Relaxed structures from a DFT study of these cases:
- P on Si's site with added H near the interface of nitrided SiO2 on the polar faces of 4H-SiC
- P on Si's site near the interface of nitrided SiO2 on the polar faces of 4H-SiC

They can include metastable forms and reference structures, such as a clean host or a free molecule. Learned potentials proposed many of the starting structures, and made any amorphous part.

A periodic cell (C83H3N13O62PSi121, charge +2, net moment 1 μB), relaxed in r2SCAN:
283
Lattice="11.0972 0 0 -0.4268 11.089 0 -0.4669 -0.38 26.8402" pbc="T T T"
C 7.981 0.703 0.543
C 2.021 2.059 0.711
C 6.33 6.511 0.748
C 3.274 7.276 0.674
C 0.212 7.936 0.671
C 10.123 2.941 0.793
N 5 1.377 0.925
C 1.208 5.053 0.862
N 8.375 8.786 0.891
N 5.402 9.569 0.868
N 2.447 10.253 0.943
N 10.539 10.971 0.899
N 7.088 3.607 0.973
N 4.186 4.28 0.974
N 9.242 5.824 1.009
Si 7.102 10.013 1.245
Si 9.72 1.139 1.299
Si 6.676 1.901 1.346
Si 5.026 7.865 1.279
Si 1.992 8.569 1.333
Si 10.042 9.296 1.29
Si 1.572 0.33 1.353
Si 3.75 2.584 1.357
Si 0.757 3.326 1.42
Si 8.77 4.132 1.426
Si 5.833 4.77 1.433
Si 2.936 5.501 1.424
Si 8.047 7.078 1.403
Si 4.137 10.764 1.358
Si -0.164 6.24 1.462
C 1.576 0.376 3.249
C 9.681 1.13 3.21
C 6.706 1.854 3.242
C 4.986 7.768 3.192
C 1.993 8.491 3.223
C 10.126 9.232 3.207
C 7.125 10.025 3.183
C 4.14 10.732 3.25
C 3.709 2.588 3.259
C 0.741 3.33 3.292
C 8.826 4.085 3.297
C 5.85 4.824 3.302
C 2.877 5.559 3.294
C -0.125 6.283 3.315
C 7.972 7.053 3.28
Si 8.831 10.489 3.841
Si 6.273 0.141 3.877
Si 3.283 0.87 3.891
Si 0.294 1.604 3.882
Si 8.401 2.352 3.886
Si 5.42 3.086 3.898
Si 2.448 3.824 3.912
Si 10.541 4.556 3.92
Si 7.55 5.324 3.92
Si 4.576 6.058 3.904
Si 1.585 6.78 3.905
Si 9.685 7.534 3.904
Si 6.696 8.299 3.86
Si 3.708 9.01 3.866
Si 0.717 9.743 3.872
C 6.274 0.133 5.781
C 3.288 0.868 5.788
C 0.298 1.601 5.777
C 8.409 2.345 5.782
C 5.429 3.088 5.79
C 2.445 3.829 5.799
C 10.545 4.562 5.802
C 7.553 5.318 5.804
C 4.576 6.058 5.794
C 1.584 6.785 5.798
C 9.684 7.53 5.792
C 6.689 8.277 5.771
C 3.708 8.999 5.773
C 0.725 9.729 5.771
C 8.834 10.474 5.751
Si 1.581 0.366 6.395
Si 9.688 1.104 6.391
Si 6.705 1.854 6.415
Si 3.726 2.595 6.412
Si 0.735 3.328 6.408
Si 8.831 4.077 6.406
Si 5.849 4.817 6.422
Si 2.874 5.556 6.417
Si -0.13 6.294 6.409
Si 7.975 7.041 6.417
Si 4.991 7.776 6.418
Si 2.007 8.505 6.42
Si 10.114 9.249 6.407
Si 7.126 9.991 6.405
Si 4.141 10.724 6.411
C 1.582 0.36 8.279
C 9.686 1.1 8.274
C 6.703 1.858 8.308
C 3.729 2.599 8.294
C 0.733 3.331 8.293
C 8.824 4.084 8.281
C 5.843 4.817 8.313
C 2.874 5.558 8.3
C -0.137 6.302 8.289
C 7.977 7.041 8.314
C 4.988 7.774 8.314
C 2.003 8.507 8.322
C 10.117 9.255 8.305
C 7.125 9.99 8.303
C 4.139 10.723 8.311
Si -0.12 -0.11 8.927
Si 7.983 0.624 8.936
Si 4.996 1.362 8.941
Si 2.033 2.073 8.89
Si 10.091 2.833 8.87
Si 7.128 3.588 8.938
Si 1.161 5.087 8.895
Si 9.265 5.798 8.934
Si 6.269 6.54 8.947
Si 0.29 8.014 8.945
Si 8.411 8.767 8.94
Si 5.42 9.49 8.948
Si 2.431 10.231 8.947
Si 4.142 4.321 8.953
Si 3.285 7.274 8.96
C 10.083 2.831 10.722
C -0.112 -0.102 10.839
C 7.986 0.63 10.836
C 4.99 1.364 10.839
C 2.041 2.059 10.759
C 7.134 3.594 10.835
C 1.161 5.096 10.762
C 9.268 5.797 10.838
C 6.27 6.542 10.845
C 8.417 8.777 10.844
C 4.141 4.323 10.866
C 3.272 7.269 10.878
C 0.278 8.01 10.861
C 5.415 9.481 10.852
C 2.426 10.226 10.864
Si 0.726 3.325 11.166
Si 9.703 1.142 11.441
Si 6.697 1.872 11.45
Si 8.859 4.06 11.445
Si 7.985 7.042 11.441
Si 1.586 0.381 11.483
Si 3.701 2.594 11.473
Si 5.86 4.818 11.488
Si 2.839 5.534 11.5
Si -0.126 6.266 11.492
Si 4.984 7.75 11.499
Si 1.978 8.5 11.47
Si 10.124 9.277 11.458
Si 7.12 9.998 11.463
Si 4.145 10.727 11.465
C 0.735 3.301 12.894
C 9.723 1.165 13.344
C 6.681 1.882 13.32
C 7.997 7.061 13.305
C 3.671 2.595 13.387
C 8.897 4.046 13.366
C 5.897 4.829 13.403
C 2.817 5.507 13.439
C 4.955 7.722 13.421
C 1.93 8.524 13.385
C 10.163 9.317 13.406
C 7.123 10.002 13.354
C 4.145 10.712 13.358
C 1.579 0.348 13.526
C -0.13 6.241 13.454
Si 0.339 1.825 13.932
Si 8.399 2.358 13.941
Si 2.205 3.727 13.913
Si -0.382 4.364 13.919
Si 7.658 5.328 13.938
Si 3.696 8.998 13.937
Si 6.265 0.163 13.968
Si 3.346 0.871 14.038
Si 5.418 3.123 14.012
Si 9.675 7.562 13.969
Si 6.695 8.262 13.987
Si 8.803 10.566 13.97
Si 4.548 5.96 14.073
Si 1.554 6.718 14.104
P 0.713 9.721 14.054
C 0.724 3.287 15.221
O 7.954 5.461 15.548
H 6.702 8.249 15.467
O 8.393 2.191 15.577
O 3.487 8.956 15.553
O 8.559 10.743 15.599
N 6.304 0.412 15.708
O 3.642 0.954 15.655
O 4.546 5.683 15.709
N 9.485 7.795 15.667
N 0.721 9.434 15.724
N 5.372 3.105 15.767
N 1.638 6.815 15.869
Si 7.924 0.761 16.223
Si 5.059 1.468 16.325
H 0.703 3.264 16.309
Si 2.147 8.443 16.298
Si 8.975 6.335 16.449
O 10.361 5.479 16.701
Si 10.441 8.808 16.682
Si 5.017 4.504 16.755
Si 0.608 6.286 17.192
O 6.14 5.187 17.712
O 0.05 7.744 17.686
O 7.915 0.881 17.795
O 3.923 3.946 17.849
O 8.223 6.802 17.765
O 2.56 8.511 17.821
O 9.793 9.758 17.802
O 4.9 1.527 17.934
Si 6.875 6.364 18.543
O 1.159 5.697 18.609
O 5.951 7.686 18.696
O 0.283 0.693 18.849
Si 4.002 2.611 18.784
O 2.515 2.028 19.004
Si 10.021 10.503 19.227
Si 7.62 0.389 19.303
O 6.02 10.352 19.333
Si 2.459 8.898 19.381
O 2.08 10.466 19.409
Si 1.719 0.782 19.609
O 8.999 -0.264 19.789
Si 5.532 8.848 19.751
O 7.443 5.82 19.944
Si 0.684 6.399 20.041
O 3.941 8.783 19.992
O 10.145 6.235 20.117
O 1.422 7.864 20.087
O 7.429 1.74 20.16
O 4.651 2.833 20.234
O -0.366 9.824 20.552
Si 8.812 5.532 20.762
O 8.94 3.906 20.877
O 1.399 0.888 21.206
O 6.22 8.452 21.151
Si 7.938 2.719 21.361
O 1.205 5.667 21.391
Si 5.146 2.627 21.757
Si 0.207 10.674 21.839
O 6.567 3.388 21.931
O 5.437 1.077 22.155
O 8.582 6.155 22.227
O 7.572 10.447 22.161
O 8.678 1.844 22.512
Si 6.595 9.217 22.509
O 10.517 0.011 22.789
O 4.001 3.129 22.767
O 1.267 9.9 22.794
Si 8.967 0.327 23.006
Si 1.307 5.785 22.994
O 5.294 9.809 23.259
O 2.363 6.925 23.442
Si 5.271 0.242 23.532
Si 7.733 6.631 23.494
O 7.337 8.181 23.46
O 1.839 4.378 23.55
O 6.402 5.721 23.671
O -0.083 6.137 23.733
O 3.71 0.233 23.873
Si 3.191 3.666 24.044
Si 2.031 10.362 24.154
O 8.616 0.012 24.575
O 4.592 7.325 24.734
O 6.127 0.873 24.78
O 4.198 4.691 24.796
Si 5.301 5.866 24.829
O 8.643 6.555 24.814
Si 2.996 7.539 24.782
O 2.562 9.064 24.943
O 1.497 0.132 25.124
O 2.649 2.542 25.077
Si 10.128 6.052 25.079
O -0.058 2.166 25.204
O 8.259 2.375 25.349
Si 7.591 0.871 25.502
O 9.978 4.477 25.464
Si 1.42 1.656 25.668
Si 9.727 2.914 25.809
O 2.519 6.704 26.122
O -0.276 7.155 26.117
O 6.138 5.865 26.214
H 0.786 4.674 26.611

A periodic cell (C83H3N13O62PSi121, charge +3), relaxed in r2SCAN:
283
Lattice="11.0972 0 0 -0.4268 11.089 0 -0.4669 -0.38 26.8402" pbc="T T T"
C 7.978 0.705 0.538
C 2.018 2.06 0.707
C 6.324 6.51 0.74
C 3.269 7.27 0.658
C 0.215 7.931 0.658
C 10.121 2.942 0.787
N 4.998 1.378 0.922
C 1.206 5.051 0.857
N 8.376 8.787 0.889
N 5.4 9.573 0.864
N 2.447 10.258 0.941
N 10.537 10.972 0.897
N 7.085 3.608 0.969
N 4.182 4.279 0.972
N 9.238 5.826 1.008
Si 7.101 10.019 1.235
Si 1.57 0.336 1.344
Si 9.716 1.143 1.289
Si 6.675 1.901 1.337
Si 3.746 2.583 1.349
Si 5.025 7.873 1.272
Si 1.992 8.579 1.327
Si 10.042 9.302 1.283
Si 0.754 3.325 1.413
Si 8.767 4.131 1.417
Si 5.829 4.768 1.427
Si 2.933 5.497 1.418
Si 8.047 7.082 1.398
Si 4.137 10.768 1.351
Si -0.166 6.235 1.455
C 1.575 0.376 3.245
C 9.681 1.13 3.204
C 6.705 1.854 3.237
C 4.983 7.768 3.185
C 1.993 8.489 3.215
C 10.127 9.231 3.202
C 7.124 10.026 3.177
C 4.139 10.733 3.246
C 3.707 2.588 3.255
C 0.74 3.33 3.287
C 8.824 4.085 3.292
C 5.848 4.825 3.298
C 2.874 5.559 3.29
C -0.127 6.283 3.31
C 7.968 7.054 3.276
Si 8.827 10.493 3.835
Si 6.271 0.144 3.873
Si 3.281 0.872 3.888
Si 0.291 1.607 3.877
Si 8.398 2.354 3.881
Si 5.417 3.087 3.894
Si 2.445 3.824 3.908
Si 10.538 4.555 3.915
Si 7.548 5.324 3.915
Si 4.573 6.058 3.899
Si 1.583 6.78 3.901
Si 9.683 7.534 3.9
Si 6.694 8.302 3.856
Si 3.707 9.015 3.864
Si 0.714 9.747 3.868
C 8.833 10.472 5.745
C 6.274 0.132 5.777
C 3.288 0.867 5.785
C 0.297 1.6 5.772
C 8.409 2.344 5.777
C 5.428 3.087 5.786
C 2.444 3.828 5.795
C 10.545 4.561 5.797
C 7.552 5.318 5.799
C 4.575 6.058 5.79
C 1.583 6.785 5.794
C 9.682 7.529 5.788
C 6.688 8.277 5.767
C 3.707 8.999 5.769
C 0.725 9.728 5.768
Si 1.582 0.365 6.394
Si 9.689 1.102 6.389
Si 6.706 1.852 6.414
Si 3.727 2.593 6.411
Si 0.736 3.327 6.405
Si 8.832 4.075 6.404
Si 5.85 4.814 6.42
Si 2.875 5.554 6.415
Si -0.129 6.292 6.408
Si 7.975 7.038 6.416
Si 4.992 7.773 6.418
Si 2.007 8.502 6.421
Si 10.114 9.247 6.406
Si 7.126 9.989 6.404
Si 4.142 10.722 6.412
C 1.58 0.359 8.277
C 9.684 1.099 8.27
C 6.702 1.858 8.305
C 3.728 2.599 8.293
C 0.731 3.33 8.289
C 8.822 4.084 8.278
C 5.842 4.817 8.311
C 2.873 5.558 8.298
C -0.138 6.302 8.286
C 7.975 7.041 8.311
C 4.986 7.773 8.312
C 2.002 8.506 8.32
C 10.116 9.254 8.302
C 7.124 9.99 8.3
C 4.138 10.723 8.309
Si -0.12 -0.112 8.93
Si 7.984 0.622 8.938
Si 4.997 1.36 8.944
Si 2.033 2.071 8.893
Si 10.091 2.831 8.87
Si 7.129 3.586 8.941
Si 1.163 5.085 8.897
Si 9.266 5.796 8.936
Si 6.27 6.538 8.949
Si 0.29 8.012 8.948
Si 8.411 8.764 8.943
Si 4.143 4.32 8.956
Si 3.285 7.272 8.963
Si 5.42 9.487 8.951
Si 2.431 10.229 8.951
C 10.082 2.83 10.72
C -0.113 -0.102 10.839
C 7.985 0.629 10.835
C 4.989 1.363 10.838
C 2.041 2.057 10.76
C 7.134 3.594 10.834
C 1.16 5.097 10.76
C 9.268 5.796 10.837
C 6.269 6.541 10.844
C 8.416 8.776 10.843
C 4.14 4.323 10.865
C 3.272 7.269 10.877
C 0.277 8.009 10.86
C 5.414 9.48 10.851
C 2.425 10.226 10.863
Si 0.722 3.327 11.169
Si 9.701 1.143 11.447
Si 8.857 4.061 11.45
Si 7.983 7.043 11.446
Si 1.583 0.381 11.492
Si 6.694 1.873 11.455
Si 3.698 2.595 11.48
Si 5.858 4.819 11.494
Si 2.836 5.535 11.506
Si -0.128 6.266 11.498
Si 4.982 7.75 11.505
Si 1.975 8.5 11.476
Si 10.122 9.278 11.464
Si 7.117 9.999 11.469
Si 4.142 10.727 11.471
C 0.736 3.298 12.895
C 9.722 1.164 13.344
C 6.681 1.881 13.32
C 7.997 7.061 13.306
C 3.672 2.594 13.388
C 8.899 4.044 13.366
C 5.898 4.828 13.404
C 2.817 5.505 13.44
C 4.955 7.721 13.422
C 1.93 8.523 13.385
C 10.162 9.316 13.406
C 7.122 10.001 13.355
C 4.144 10.711 13.36
C 1.579 0.347 13.526
C -0.13 6.239 13.454
Si 0.338 1.825 13.937
Si 8.397 2.358 13.947
Si 2.204 3.726 13.919
Si -0.382 4.365 13.925
Si 7.658 5.328 13.943
Si 3.694 8.997 13.942
Si 6.263 0.162 13.975
Si 3.345 0.87 14.043
Si 5.417 3.123 14.02
Si 9.675 7.562 13.974
Si 6.694 8.261 13.993
Si 8.8 10.565 13.975
Si 4.546 5.959 14.08
Si 1.554 6.719 14.111
P 0.712 9.719 14.059
C 0.723 3.286 15.223
O 7.957 5.459 15.549
H 6.699 8.249 15.472
O 8.393 2.191 15.579
O 3.485 8.959 15.555
O 8.557 10.743 15.601
N 6.302 0.413 15.71
O 3.641 0.955 15.657
O 4.545 5.681 15.71
N 9.482 7.795 15.668
N 0.719 9.434 15.723
N 5.371 3.105 15.77
N 1.641 6.817 15.87
Si 7.923 0.761 16.231
Si 5.057 1.468 16.333
H 0.702 3.263 16.311
Si 2.147 8.445 16.305
Si 8.978 6.332 16.454
O 10.367 5.478 16.692
Si 10.438 8.808 16.687
Si 5.018 4.505 16.764
Si 0.611 6.284 17.195
O 6.143 5.189 17.713
O 0.051 7.743 17.684
O 7.912 0.882 17.801
O 8.23 6.796 17.77
O 2.557 8.522 17.826
O 9.79 9.759 17.803
O 4.899 1.529 17.939
O 3.921 3.946 17.851
Si 6.879 6.364 18.549
O 1.162 5.696 18.608
O 5.96 7.688 18.697
O 0.293 0.686 18.847
Si 4.003 2.614 18.793
O 2.518 2.031 19.018
Si 10.024 10.503 19.229
Si 7.622 0.391 19.312
O 6.024 10.353 19.342
Si 2.464 8.899 19.39
O 2.09 10.468 19.428
Si 1.722 0.782 19.619
O 9.005 -0.257 19.794
Si 5.537 8.846 19.755
O 7.446 5.819 19.949
Si 0.688 6.397 20.041
O 3.946 8.776 19.994
O 10.15 6.235 20.119
O 1.426 7.861 20.09
O 7.432 1.743 20.167
O 4.661 2.844 20.237
O -0.364 9.818 20.551
Si 8.818 5.534 20.766
O 8.946 3.909 20.886
O 1.391 0.887 21.214
O 6.224 8.447 21.155
Si 7.946 2.72 21.367
O 1.213 5.66 21.388
Si 5.153 2.629 21.759
Si 0.206 10.667 21.839
O 6.575 3.385 21.945
O 5.433 1.075 22.153
O 8.59 6.163 22.23
O 7.564 10.453 22.163
O 8.692 1.844 22.515
Si 6.592 9.218 22.51
O 10.516 -0.008 22.795
O 4.008 3.132 22.771
O 1.269 9.894 22.794
Si 8.97 0.324 23.004
Si 1.316 5.782 22.988
O 5.289 9.806 23.261
O 2.374 6.922 23.436
Si 5.267 0.24 23.528
Si 7.738 6.64 23.492
O 7.337 8.189 23.468
O 1.843 4.379 23.558
O 6.408 5.727 23.673
O -0.072 6.142 23.731
O 3.708 0.232 23.88
Si 3.197 3.666 24.044
Si 2.028 10.36 24.152
O 8.619 0.016 24.577
O 6.123 0.874 24.778
O 4.201 4.692 24.804
Si 5.304 5.865 24.825
O 8.648 6.563 24.817
O 4.593 7.326 24.753
Si 2.998 7.543 24.773
O 2.555 9.062 24.95
O 1.495 0.13 25.127
O 2.653 2.543 25.081
Si 10.131 6.052 25.066
O -0.058 2.169 25.2
O 8.254 2.382 25.349
Si 7.588 0.875 25.489
O 9.981 4.482 25.465
Si 1.42 1.657 25.658
Si 9.726 2.916 25.798
O 2.514 6.701 26.12
O -0.27 7.163 26.113
O 6.143 5.867 26.215
H 0.785 4.671 26.607

A periodic cell (C83H3N13O62PSi121, charge -1), relaxed in r2SCAN:
283
Lattice="11.0972 0 0 -0.4268 11.089 0 -0.4669 -0.38 26.8402" pbc="T T T"
C 7.985 0.695 0.546
C 2.024 2.055 0.713
C 3.288 7.283 0.7
C 0.209 7.943 0.69
C 10.129 2.937 0.798
C 6.34 6.514 0.76
N 5.005 1.374 0.922
C 1.214 5.053 0.863
N 8.373 8.782 0.887
N 5.403 9.56 0.863
N 2.448 10.242 0.938
N 10.542 10.966 0.9
N 7.091 3.603 0.967
N 4.192 4.28 0.974
N 9.251 5.818 1.004
Si 9.724 1.135 1.313
Si 5.026 7.851 1.286
Si 1.994 8.544 1.337
Si 10.046 9.281 1.301
Si 7.099 10.005 1.256
Si 1.577 0.318 1.366
Si 6.683 1.896 1.359
Si 3.756 2.581 1.368
Si 0.762 3.329 1.425
Si 8.774 4.126 1.438
Si 5.843 4.772 1.439
Si 2.941 5.511 1.43
Si 8.051 7.072 1.411
Si 4.138 10.754 1.368
Si -0.158 6.244 1.472
C 9.681 1.127 3.214
C 6.708 1.852 3.247
C 4.993 7.767 3.201
C 1.992 8.492 3.233
C 10.125 9.23 3.211
C 7.129 10.025 3.185
C 1.579 0.374 3.251
C 3.711 2.585 3.26
C 0.745 3.327 3.293
C 8.83 4.082 3.303
C 5.857 4.822 3.303
C 2.881 5.559 3.295
C -0.12 6.281 3.321
C 7.978 7.051 3.281
C 4.143 10.727 3.253
Si 8.841 10.478 3.848
Si 6.276 0.134 3.876
Si 3.288 0.863 3.889
Si 0.299 1.593 3.886
Si 8.407 2.347 3.885
Si 5.425 3.084 3.901
Si 2.455 3.822 3.914
Si 10.545 4.556 3.922
Si 7.557 5.323 3.922
Si 4.584 6.054 3.908
Si 1.59 6.78 3.904
Si 9.688 7.531 3.906
Si 6.702 8.29 3.862
Si 3.71 9.001 3.862
Si 0.72 9.735 3.873
C 6.28 0.127 5.781
C 3.292 0.863 5.788
C 0.303 1.598 5.778
C 8.415 2.34 5.784
C 5.434 3.084 5.792
C 2.449 3.825 5.799
C 10.55 4.559 5.802
C 7.559 5.314 5.806
C 4.581 6.053 5.797
C 1.59 6.779 5.798
C 9.691 7.527 5.796
C 6.697 8.272 5.771
C 3.715 8.993 5.772
C 0.73 9.726 5.773
C 8.839 10.47 5.755
Si 1.582 0.361 6.397
Si 9.693 1.1 6.394
Si 6.71 1.849 6.414
Si 3.729 2.591 6.413
Si 0.737 3.326 6.405
Si 8.836 4.073 6.407
Si 5.853 4.815 6.423
Si 2.877 5.553 6.418
Si -0.125 6.293 6.411
Si 7.98 7.04 6.419
Si 4.998 7.774 6.418
Si 2.011 8.502 6.413
Si 10.12 9.25 6.41
Si 7.132 9.987 6.402
Si 4.145 10.719 6.41
C 1.586 0.358 8.282
C 9.692 1.097 8.279
C 6.708 1.854 8.307
C 3.733 2.595 8.295
C 0.737 3.328 8.29
C 8.831 4.08 8.284
C 5.849 4.813 8.316
C 2.878 5.555 8.304
C -0.129 6.298 8.293
C 7.983 7.038 8.317
C 4.994 7.77 8.315
C 2.008 8.503 8.314
C 10.122 9.252 8.309
C 7.13 9.986 8.302
C 4.144 10.719 8.311
Si -0.114 -0.112 8.936
Si 7.987 0.62 8.936
Si 5 1.36 8.94
Si 2.032 2.075 8.892
Si 10.098 2.831 8.874
Si 7.133 3.585 8.939
Si 1.164 5.082 8.903
Si 9.27 5.797 8.937
Si 6.273 6.539 8.948
Si 0.297 8.014 8.947
Si 8.415 8.767 8.942
Si 2.434 10.225 8.947
Si 4.145 4.319 8.955
Si 3.288 7.275 8.961
Si 5.425 9.489 8.95
C 10.092 2.832 10.728
C -0.103 -0.101 10.849
C 7.989 0.624 10.834
C 4.997 1.362 10.835
C 2.04 2.066 10.756
C 7.139 3.593 10.835
C 1.163 5.094 10.774
C 9.274 5.794 10.841
C 6.276 6.542 10.847
C 8.419 8.776 10.845
C 4.146 4.319 10.868
C 3.278 7.268 10.876
C 0.288 8.012 10.858
C 5.418 9.482 10.855
C 2.429 10.214 10.856
Si 0.733 3.322 11.183
Si 9.705 1.143 11.443
Si 6.704 1.866 11.446
Si 8.867 4.054 11.448
Si 7.997 7.042 11.442
Si 1.615 0.383 11.494
Si 3.697 2.581 11.475
Si 5.865 4.815 11.482
Si 2.842 5.535 11.502
Si -0.12 6.271 11.497
Si 4.984 7.749 11.496
Si 1.984 8.498 11.474
Si 10.132 9.266 11.464
Si 7.124 9.997 11.459
Si 4.137 10.726 11.467
C 0.737 3.283 12.915
C 9.718 1.163 13.342
C 6.678 1.872 13.32
C 7.996 7.059 13.311
C 3.672 2.593 13.387
C 8.901 4.042 13.374
C 5.902 4.819 13.403
C 2.82 5.501 13.438
C 4.961 7.712 13.419
C 1.929 8.52 13.398
C 10.162 9.315 13.414
C 7.13 9.997 13.355
C 4.15 10.699 13.362
C 1.585 0.348 13.516
C -0.128 6.23 13.459
Si 8.4 2.35 13.922
Si 2.213 3.72 13.928
Si -0.376 4.354 13.925
Si 7.66 5.323 13.93
Si 9.684 7.558 13.941
Si 3.702 8.988 13.929
Si 6.261 0.147 13.958
Si 3.345 0.864 13.998
Si 0.337 1.791 13.963
Si 5.412 3.113 13.997
Si 6.694 8.257 13.983
Si 8.816 10.563 13.972
Si 4.551 5.955 14.058
Si 1.556 6.709 14.092
P 0.698 9.744 14.057
C 0.728 3.267 15.239
H 6.702 8.243 15.465
O 3.629 0.944 15.639
O 8.381 2.187 15.571
O 7.949 5.452 15.553
O 3.504 8.93 15.557
O 8.541 10.73 15.608
N 6.295 0.4 15.709
O 4.554 5.685 15.71
N 9.505 7.779 15.662
N 0.739 9.422 15.743
N 5.368 3.094 15.765
N 1.637 6.794 15.877
Si 7.913 0.758 16.204
Si 5.044 1.453 16.298
H 0.708 3.249 16.329
Si 2.155 8.425 16.282
Si 8.977 6.33 16.434
Si 5.013 4.493 16.734
O 10.349 5.466 16.738
Si -0.638 8.793 16.671
Si 0.606 6.277 17.188
O 6.129 5.17 17.718
O 0.048 7.731 17.703
O 7.911 0.882 17.786
O 3.922 3.941 17.848
O 8.215 6.801 17.754
O 2.565 8.5 17.818
O 9.795 9.735 17.803
O 4.884 1.509 17.919
Si 6.872 6.354 18.523
O 1.159 5.69 18.617
O 5.946 7.675 18.697
O 0.281 0.682 18.842
Si 4 2.598 18.764
O 2.509 2.024 19.003
Si 10.018 10.49 19.213
Si 7.62 0.385 19.283
O 6.023 10.344 19.331
Si 2.458 8.889 19.368
O 2.079 10.46 19.415
Si 1.715 0.775 19.599
Si 5.53 8.84 19.746
O 9 -0.262 19.78
O 7.439 5.813 19.93
Si 0.679 6.398 20.036
O 3.939 8.782 19.99
O 10.138 6.233 20.116
O 1.423 7.862 20.092
O 7.423 1.732 20.151
O 4.647 2.81 20.223
O -0.372 9.823 20.551
Si 8.804 5.527 20.753
O 8.932 3.898 20.867
O 6.216 8.447 21.148
O 1.389 0.891 21.196
Si 7.929 2.71 21.351
O 1.19 5.672 21.393
Si 5.137 2.616 21.748
Si 0.202 10.676 21.836
O 6.558 3.385 21.914
O 5.448 1.072 22.154
O 8.567 6.144 22.216
O 7.581 10.432 22.152
O 8.668 1.834 22.499
Si 6.598 9.207 22.508
O 10.511 0.013 22.783
O 3.988 3.117 22.75
O 1.268 9.908 22.785
Si 8.959 0.321 23.01
Si 1.289 5.787 23.002
O 5.303 9.809 23.253
O 2.336 6.931 23.444
O 7.34 8.166 23.449
Si 5.28 0.242 23.537
O 1.836 4.374 23.53
Si 7.727 6.611 23.497
O 6.394 5.707 23.661
O -0.107 6.119 23.731
O 3.715 0.236 23.851
Si 3.183 3.66 24.037
Si 2.037 10.363 24.15
O 8.603 -0.003 24.568
O 4.587 7.317 24.67
O 6.136 0.87 24.777
O 4.198 4.68 24.771
Si 5.294 5.863 24.829
O 8.635 6.532 24.807
Si 2.992 7.528 24.79
O 2.584 9.067 24.916
O 1.501 0.134 25.109
O 2.639 2.532 25.058
Si 10.123 6.043 25.103
O -0.06 2.15 25.196
O 8.271 2.356 25.341
O 9.976 4.459 25.448
Si 7.597 0.859 25.527
Si 1.416 1.651 25.684
Si 9.733 2.902 25.826
O 2.531 6.706 26.115
O -0.287 7.141 26.114
O 6.126 5.872 26.203
H 0.793 4.68 26.613
